Calculated properties

## amorphous Ga-Zn oxide (Ga:Zn = 2:1), Zn atom (bonded to 4 O; 3.17 Å from the defect) at an O vacancy with two H 3.4 and 5.8 Å away (charge +2; as one H on metal and a hydroxyl; the missing O was bonded to 2 Ga and 1 Zn; the metals nearest to the vacant site are Ga at 1.7 Å, Ga at 2.0 Å, Zn at 2.2 Å, Ga at 3.3 Å and Zn at 3.4 Å)
LAK on r²SCAN geometries results
remark: such values missed their lab check; a learned potential made the glass; includes a lasting rearrangement of the glass; the sign means little, as η is near 1
quadrupole coupling C_Q of ⁶⁷Zn: -29.6 MHz

## a-In-Zn-O (cation ratio In:Zn = 1:1), Zn atom (bonded to 4 O at 1.86 to 2.02 Å), no defects, quench #7
r²SCAN with semicore states results
remark: such values missed their lab check; a learned potential made the glass
quadrupole coupling C_Q of ⁶⁷Zn: 25.7 MHz

## amorphous InGaZnO4 (cooled at 270 K/ps), Zn atom (bonded to 4 O; 1.78 Å from the defect) at an O vacancy with one H 4.0 Å away (charge +1; as H on metal; the missing O was bonded to 1 In and 2 Zn; the metals nearest to the vacant site are Zn at 1.8 Å, In at 2.2 Å, Zn at 2.3 Å, In at 2.8 Å and Ga at 3.1 Å)
LAK on r²SCAN geometries results
remark: such values missed their lab check; a learned potential made the glass; includes a lasting rearrangement of the glass
quadrupole coupling C_Q of ⁶⁷Zn: -20.3 MHz

## amorphous Ga-Zn oxide (Ga:Zn = 1:5), Zn atom (bonded to 4 O; 2.81 Å from the defect) at an O vacancy holding one H (charge +1; as H on metal; the missing O was bonded to 1 Ga and 3 Zn; nearest metals Zn at 1.9 Å, Ga at 2.0 Å, Zn at 2.0 Å, Zn at 2.4 Å and Zn at 3.1 Å)
r2SCAN results
remark: such values missed their lab check; a learned potential made the glass
quadrupole coupling C_Q of ⁶⁷Zn: 16.8 MHz
field-gradient asymmetry η: 0.86

## amorphous In-Ga-Zn oxide (In:Ga:Zn = 2:1:2), Zn atom (bonded to 4 O at 1.89 to 2.02 Å), defect-free, quenched sample 5
LAK on r²SCAN geometries results
remark: such values missed their lab check; a learned potential made the glass; the sign means little, as η is near 1
quadrupole coupling C_Q of ⁶⁷Zn: -15.9 MHz

## a-Ga-Zn-O (cation ratio Ga:Zn = 1:2), Zn atom (bonded to 4 O; 3.59 Å from the defect) at interstitial H (charge -1; as a hydroxyl; nearest metals Zn at 2.4 Å, Zn at 2.5 Å, Zn at 2.6 Å, Zn at 2.6 Å and Ga at 3.2 Å)
HSE06 on r²SCAN geometries results
remark: such values missed their lab check; a learned potential made the glass; metals trap two of the electrons, and in HSE06 such forms are almost never as stable as charge +1; includes a lasting rearrangement of the glass
quadrupole coupling C_Q of ⁶⁷Zn: -51.6 MHz

## amorphous In-Ga-Zn oxide (In:Ga:Zn = 1:3:6), Zn atom (bonded to 4 O; 3.23 Å from the defect) at interstitial H (charge -1; as H on metal; nearest metals Zn at 1.6 Å, Zn at 1.7 Å, Zn at 2.8 Å, Zn at 2.8 Å and Ga at 2.9 Å)
HSE06 on r²SCAN geometries results
remark: such values missed their lab check; a learned potential made the glass; usually not the lowest form at this charge; includes a lasting rearrangement of the glass
quadrupole coupling C_Q of ⁶⁷Zn: 33.8 MHz

## amorphous In-Ga-Zn-O (In:Ga:Zn = 2:1:3), Zn atom (bonded to 5 O; 3.70 Å from the defect) at interstitial H (charge +1; as a hydroxyl; nearest metals Ga at 2.4 Å, In at 2.5 Å, Zn at 2.6 Å, Zn at 2.7 Å and In at 3.2 Å)
HSE06 on r²SCAN geometries results
remark: such values missed their lab check; a learned potential made the glass; includes a lasting rearrangement of the glass
quadrupole coupling C_Q of ⁶⁷Zn: 17.1 MHz

## amorphous In-Ga-Zn-O (In:Ga:Zn = 1:1:4), Zn atom (bonded to 4 O at 1.89 to 2.07 Å), no defects, quench #5
r²SCAN with semicore states results
remark: such values missed their lab check; a learned potential made the glass
quadrupole coupling C_Q of ⁶⁷Zn: -19.4 MHz

## amorphous In-Ga-Zn oxide (In:Ga:Zn = 3:2:1), Zn atom (bonded to 5 O; 3.50 Å from the defect) at interstitial H (charge -1; as H on metal; nearest metals Ga at 1.7 Å, Zn at 1.7 Å, Ga at 2.4 Å, In at 2.9 Å and In at 2.9 Å)
HSE06 on r²SCAN geometries results
remark: such values missed their lab check; a learned potential made the glass; usually not the lowest form at this charge
quadrupole coupling C_Q of ⁶⁷Zn: 4.9 MHz

## amorphous In-Zn oxide (In:Zn = 1:3), Zn atom (bonded to 3 O; to 4 O without the defect; 2.02 Å from the defect) at an O vacancy holding one H (charge -1; as H on metal; the missing O was bonded to 3 In and 1 Zn; nearest metals Zn at 1.8 Å, In at 1.9 Å, Zn at 2.0 Å, In at 2.8 Å and In at 3.7 Å)
LAK on r²SCAN geometries results
remark: such values missed their lab check; a learned potential made the glass; it may ionize in a larger cell; metals trap two of the electrons, and in HSE06 such forms are almost never as stable as charge +1; includes a lasting rearrangement of the glass
quadrupole coupling C_Q of ⁶⁷Zn: 20.4 MHz

## amorphous In-Ga-Zn-O (In:Ga:Zn = 3:1:1), Zn atom (bonded to 4 O; 3.66 Å from the defect) at interstitial H (charge -1; as H on metal; nearest metals Zn at 1.6 Å, In at 2.3 Å, In at 2.6 Å, Zn at 3.7 Å and Ga at 3.7 Å)
HSE06 on r²SCAN geometries results
remark: such values missed their lab check; a learned potential made the glass; usually not the lowest form at this charge; includes a lasting rearrangement of the glass
quadrupole coupling C_Q of ⁶⁷Zn: -32.9 MHz

## a-Ga-Zn-O (cation ratio Ga:Zn = 1:1), Zn atom (with a share of the trapped electrons; neighbours O at 2.00, 2.03 and 2.03 Å; nearest metal Ga at 2.36 Å; 2.88 Å from the defect) at interstitial H (charge -1; as a hydroxyl; nearest metals Ga at 2.5 Å, Ga at 2.6 Å, Zn at 2.6 Å, Zn at 2.9 Å and Zn at 3.4 Å)
r2SCAN results
remark: such values missed their lab check; a learned potential made the glass; metals trap two of the electrons; includes a lasting rearrangement of the glass
quadrupole coupling C_Q of ⁶⁷Zn: -16.2 MHz
field-gradient asymmetry η: 0.23

## a-In-Zn-O (cation ratio In:Zn = 1:2), Zn atom (with a share of the trapped electrons; neighbours O at 1.92 and 1.98 Å; nearest metal Zn at 2.40 Å; 2.07 Å from the defect) at an O vacancy holding one H (charge -1; as H on metal; the missing O was bonded to 1 In and 3 Zn; nearest metals Zn at 1.9 Å, Zn at 2.1 Å, In at 2.3 Å, Zn at 2.4 Å and Zn at 2.8 Å)
r2SCAN results
remark: such values missed their lab check; a learned potential made the glass; it may ionize in a larger cell; metals trap two of the electrons, and in HSE06 such forms are almost never as stable as charge +1
quadrupole coupling C_Q of ⁶⁷Zn: 44.9 MHz
field-gradient asymmetry η: 0.31

## amorphous In-Ga-Zn-O (In:Ga:Zn = 10:1:1), Zn atom (bonded to 4 O; 2.08 Å from the defect) at an O vacancy (charge 0; the missing O was bonded to 2 Ga and 1 Zn; nearest metals Ga at 1.5 Å, Ga at 1.7 Å, Zn at 2.1 Å, Ga at 3.2 Å and In at 3.5 Å)
LAK on r²SCAN geometries results
remark: such values missed their lab check; a learned potential made the glass; it may ionize in a larger cell
quadrupole coupling C_Q of ⁶⁷Zn: 22.5 MHz

## amorphous In-Zn oxide (In:Zn = 1:5), Zn atom (with a share of the trapped electrons; neighbours O at 1.98, 2.08 and 2.16 Å; nearest metal Zn at 2.58 Å; 1.58 Å from the defect) at an O vacancy with one H 2.2 Å away (charge -1; as H on metal; the missing O was bonded to 4 Zn; the metals nearest to the vacant site are Zn at 1.6 Å, Zn at 1.6 Å, Zn at 1.9 Å, Zn at 2.3 Å and Zn at 3.4 Å)
LAK on r²SCAN geometries results
remark: such values missed their lab check; a learned potential made the glass; it may ionize in a larger cell; metals trap two of the electrons, and in HSE06 such forms are almost never as stable as charge +1
quadrupole coupling C_Q of ⁶⁷Zn: -18.5 MHz
field-gradient asymmetry η: 0.45

## amorphous In-Ga-Zn-O (In:Ga:Zn = 5:1:6), Zn atom (bonded to 4 O; to 5 O without the defect; 3.87 Å from the defect) at an O vacancy holding one H (charge +1; as H on metal; the missing O was bonded to 2 In and 2 Zn; nearest metals Zn at 2.0 Å, In at 2.1 Å, In at 2.1 Å, Ga at 3.7 Å and Ga at 3.7 Å)
r2SCAN results
remark: such values missed their lab check; a learned potential made the glass; includes a lasting rearrangement of the glass
quadrupole coupling C_Q of ⁶⁷Zn: 25.6 MHz
field-gradient asymmetry η: 0.76

## amorphous In-Ga-Zn oxide (In:Ga:Zn = 1:2:1), Zn atom (with a share of the trapped electrons; neighbours O at 1.97, 2.03 and 2.28 Å; nearest metal Ga at 2.36 Å; 2.78 Å from the defect) at interstitial H (charge -1; as a hydroxyl; nearest metals Zn at 2.2 Å, Ga at 2.2 Å, In at 2.7 Å, Zn at 2.8 Å and Ga at 3.1 Å)
r2SCAN results
remark: such values missed their lab check; a learned potential made the glass; metals trap two of the electrons, and in HSE06 such forms are almost never as stable as charge +1
quadrupole coupling C_Q of ⁶⁷Zn: 28.4 MHz
field-gradient asymmetry η: 0.23

## amorphous In-Ga-Zn-O (In:Ga:Zn = 4:2:3), Zn atom (bonded to 4 O; 3.77 Å from the defect) at an O vacancy holding one H (charge -1; as H on metal; the missing O was bonded to 1 In, 1 Ga and 2 Zn; nearest metals Ga at 1.7 Å, Zn at 1.9 Å, Zn at 1.9 Å, In at 2.6 Å and Ga at 3.2 Å)
LAK on r²SCAN geometries results
remark: such values missed their lab check; a learned potential made the glass; metals trap two of the electrons, and in HSE06 such forms are almost never as stable as charge +1
quadrupole coupling C_Q of ⁶⁷Zn: -19.4 MHz

## amorphous In-Ga-Zn oxide (In:Ga:Zn = 1:3:2), Zn atom (bonded to 4 O at 1.94 to 2.03 Å), defect-free, quenched sample 8
r²SCAN with semicore states results
remark: such values missed their lab check; a learned potential made the glass
quadrupole coupling C_Q of ⁶⁷Zn: -8.9 MHz

## amorphous Ga-Zn oxide (Ga:Zn = 5:1), Zn atom (bonded to 4 O; 3.61 Å from the defect) at interstitial H (charge -1; as H on metal; nearest metals Ga at 1.6 Å, Ga at 1.6 Å, Ga at 2.9 Å, Ga at 3.0 Å and Ga at 3.3 Å)
r2SCAN results
remark: such values missed their lab check; a learned potential made the glass; usually not the lowest form at this charge
quadrupole coupling C_Q of ⁶⁷Zn: 26.2 MHz
field-gradient asymmetry η: 0.29

## amorphous In-Ga-Zn-O (In:Ga:Zn = 1:4:1), Zn atom (bonded to 4 O at 1.92 to 2.24 Å), no defects, quench #6
r²SCAN with semicore states results
remark: such values missed their lab check; a learned potential made the glass
quadrupole coupling C_Q of ⁶⁷Zn: 50.1 MHz